When a Sb_C center in diamond (carbon) (spin-polarized, total moment 0 μB at charge state +1 and 1 μB at charge state 0) is calculated with HISS, the mass-weighted displacement ΔQ between the charge states (+1/0) is 1.30 amu^½ Å and the largest displacement of an atom between the charge states (+1/0) is 0.10 Å. We ran r²SCAN on a Zn_Ga center in InGaZnO4 (indium gallium zinc oxide) (space group P2/m) (cation-ordered structure, total magnetic moment 2 μB for q = +1 and 1 μB for q = 0, metastable configuration at q = +1) (remark: one charge would lose its carrier to a band; depends on the cell's size) and found that its mass-weighted displacement ΔQ between the charge states (+1/0) is 0.58 amu^½ Å and its largest displacement of an atom between the charge states (+1/0) is 0.03 Å. When a Mn_Si center in diamond cubic elemental silicon (spin-polarized, total moment 2 μB at charge state +1 and 3 μB at charge state 0) is calculated with HSE06 (remark: may be a broken-symmetry spin state), the mass-weighted displacement ΔQ between the charge states (+1/0) is 1.59 amu^½ Å and the largest displacement of an atom between the charge states (+1/0) is 0.09 Å. We ran r²SCAN on a Ru_Zr center in baddeleyite (zirconium oxide) (spin-polarized, total moment 2 μB at charge state +2 and 3 μB at charge state +1) (remark: the spin is unsure) and found that its mass-weighted displacement ΔQ between the charge states (+2/+1) is 3.68 amu^½ Å and its largest displacement of an atom between the charge states (+2/+1) is 0.42 Å. We ran DD-r2SCAN on the F_O-Va_O associate in monoclinic hafnium dioxide (space group P21/c) (4-fold Hf-coordinated O site (mean distance 2.20 Å) and 3-fold Hf-coordinated O site (mean distance 2.08 Å), total magnetic moment 1 μB for q = +2 and 0 μB for q = +1, metastable configuration for q = +2) (remark: the pair isn't bound at some charges) and found that its mass-weighted displacement ΔQ between the charge states (+2/+1) is 2.90 amu^½ Å and its largest displacement of an atom between the charge states (+2/+1) is 0.10 Å. When interstitial H near the Al2O3/GaN(0001) interface (a-Al2O3/GaN(000-1) (N face) interface 2, 4.6 Å into the a-Al2O3, 1 O bonded at q = +1, 1 Al bonded at q = -1) is calculated with HSE06 (remark: one site in one model; its depth differs with its charge; this method missed its lab check; includes rebonding), the mass-weighted displacement ΔQ between the charge states (+1/-1) is 6.9 amu^½ Å. We ran HSE06 on interstitial H near the interface of nitrided SiO2 on the polar faces of 4H-SiC (1.2 Å into the amorphous SiO2 from interface 2, the C face, (000-1), of 4H-SiC against nitrided SiO2, bonded to 1 N at charge +1, bonded to 1 O at charge -1) (remark: one site in one model; the H stays a proton, with its electrons on the stack's own atoms; its depth differs with its charge; this method missed its lab check; includes rebonding) and found that its mass-weighted displacement ΔQ between the charge states (+1/-1) is 7.6 amu^½ Å. When Nb on Si's site in α-quartz SiO2 (space group P3221) (net spin 0 μB at charge +1 and 1 μB at charge 0) is calculated with r²SCAN, the mass-weighted displacement ΔQ between the charge states (+1/0) is 3.46 amu^½ Å and the largest displacement of an atom between the charge states (+1/0) is 0.37 Å. We ran HISS on a Ru_i center in alpha-aluminium oxide (space group R-3c) (spin-polarized, total moment 2 μB at charge state 0 and 1 μB at charge state -1) (remark: the spin is unsure; one charge is never the lowest (negative U)) and found that its mass-weighted displacement ΔQ between the charge states (0/-1) is 11.33 amu^½ Å and its largest displacement of an atom between the charge states (0/-1) is 0.97 Å. When a Zn_Al center in w-aluminium nitride (spin-polarized, total moment 1 μB at charge state 0 and 0 μB at charge state -1) is calculated with HSE06, the mass-weighted displacement ΔQ between the charge states (0/-1) is 1.56 amu^½ Å and the largest displacement of an atom between the charge states (0/-1) is 0.16 Å. We ran DD-r2SCAN on a Va_Si center in beta-trisilicon tetranitride (spin-polarized, total moment 1 μB at charge state -3 and 0 μB at charge state -4) (remark: an unsure charge correction) and found that its mass-weighted displacement ΔQ between the charge states (-3/-4) is 1.19 amu^½ Å and its largest displacement of an atom between the charge states (-3/-4) is 0.14 Å. When a Si_i center in 4H-carborundum (spin-polarized, total moment 1 μB at charge state -1 and 0 μB at charge state -2) is calculated with DD-r2SCAN (remark: one charge is never the lowest (negative U)), the mass-weighted displacement ΔQ between the charge states (-1/-2) is 1.39 amu^½ Å and the largest displacement of an atom between the charge states (-1/-2) is 0.17 Å. We ran DD-r2SCAN on a Va_In center in bixbyite indium sesquioxide (In site with 6 O ligands, mean bond length 2.19 Å, net spin moment 3 μB when the charge is +2 and 2 μB when it is +1) (remark: the same atoms are lower as another defect; the spin is unsure) and found that its mass-weighted displacement ΔQ between the charge states (+2/+1) is 3.00 amu^½ Å and its largest displacement of an atom between the charge states (+2/+1) is 0.17 Å. When an O vacancy near the interface of amorphous Al2O3 on bixbyite In2O3(001) (2.4 Å into the bixbyite In2O3 from interface 1, at a site bonded to 4 In) is calculated with HSE06 (remark: one site in one model; one charge is only metastable; this method missed its lab check; includes rebonding), the mass-weighted displacement ΔQ between the charge states (+2/0) is 11.5 amu^½ Å. When an N vacancy near the interface of Si4O5N2 on Si(001) (3.7 Å into the amorphous Si4O5N2 from interface 2, at a site bonded to 3 Si) is calculated with HSE06 (remark: one site in one model; one charge is only metastable; the defect moves or rebonds away from this site; this method missed its lab check; includes rebonding), the mass-weighted displacement ΔQ between the charge states (+1/-1) is 11.7 amu^½ Å. We ran HSE06 on a Si_N center in wurtzite gallium mononitride (total spin moment of 1 μB in the +4 charge state and 0 μB in the +3 charge state, with a metastable structure in the +4 charge state) (remark: it has rearranged away from the named sites; one charge is never the lowest (negative U); the same atoms are lower as another defect; an unsure charge correction) and found that its mass-weighted displacement ΔQ between the charge states (+4/+3) is 2.61 amu^½ Å and its largest displacement of an atom between the charge states (+4/+3) is 0.15 Å. When a vacancy of Hf in HfSiO4 (space group I41/amd) (net spin 1 μB at charge +1 and 0 μB at charge 0) is calculated with r²SCAN, the mass-weighted displacement ΔQ between the charge states (+1/0) is 2.28 amu^½ Å and the largest displacement of an atom between the charge states (+1/0) is 0.13 Å. When near-interfacial V_O in an amorphous Al2O3/InGa3Zn2O8 bilayer, both layers amorphous (site in the amorphous InGa3Zn2O8 film, 2.4 Å off interface 1, bonds to 2 gallium and 2 zinc) is calculated with HSE06 (remark: one site in one model; the glass itself may hold the carrier; includes a wider rearrangement of the stack; not converged with the cell's size; a lower structure may be missing; this method missed its lab check; includes rebonding), the mass-weighted displacement ΔQ between the charge states (+2/0) is 29.1 amu^½ Å. When Si2N2O/Si(001) interface with a nearby nitrogen vacancy (distance to interface 2 = 3.2 Å, in a-Si2N2O, Si coordination number 3) is calculated with HSE06 (remark: one site in one model; a metastable level; this method missed its lab check; includes rebonding), the mass-weighted displacement ΔQ between the charge states (0/-1) is 6.4 amu^½ Å. When O_i near the a-HfO2/a-InGaZn4O7 interface (site 7.1 Å into a-InGaZn4O7 as measured from interface 1, bonding partners 1 In + 1 O + 1 Zn and 1 Ga + 1 In + 1 Zn in charge states 0 and -2, respectively) is calculated with HSE06 (remark: one site in one model; a metastable level; the glass itself may hold the carrier; the defect moves or rebonds away from this site; this method missed its lab check; includes rebonding), the mass-weighted displacement ΔQ between the charge states (0/-1) is 16.3 amu^½ Å. We ran HSE06 on a Ni_Ga center in zinc blende gallium monoarsenide (space group F-43m) (spin-polarized, total moment 2 μB at charge state -1 and 1 μB at charge state -2) and found that its mass-weighted displacement ΔQ between the charge states (-1/-2) is 2.32 amu^½ Å and its largest displacement of an atom between the charge states (-1/-2) is 0.12 Å. When a Mn_La center in hexagonal lanthanum(III) oxide (spin-polarized, total moment 1 μB at charge state +3 and 2 μB at charge state +2) is calculated with HISS (remark: the spin is unsure; may be a broken-symmetry spin state), the mass-weighted displacement ΔQ between the charge states (+3/+2) is 3.60 amu^½ Å and the largest displacement of an atom between the charge states (+3/+2) is 0.24 Å. We ran HSE06 on H_i near the a-Hf0.5Zr0.5O2/a-SiO2 interface (1.3 Å deep in the amorphous SiO2 measured from interface #1, number of bonds: 1 to O for charge +1 e, 1 to Si for charge -1 e) (remark: one site in one model; a metastable level; the H stays a proton, with its electrons on the stack's own atoms; its depth differs with its charge; this method missed its lab check; includes rebonding) and found that its mass-weighted displacement ΔQ between the charge states (0/-1) is 5.3 amu^½ Å. We ran HSE06 on O_i near the a-HfO2/a-InGaZnO4 interface (z = 1.4 Å into a-InGaZnO4 (z = 0 at interface 1), nearest bonded atoms 1 O at q = +2, 1 Ga and 3 Zn at q = -2) (remark: one site in one model; a metastable level; the glass itself may hold the carrier; includes a wider rearrangement of the stack; the defect moves or rebonds away from this site; not converged with the cell's size; this method missed its lab check; includes rebonding) and found that its mass-weighted displacement ΔQ between the charge states (+2/+1) is 20.9 amu^½ Å.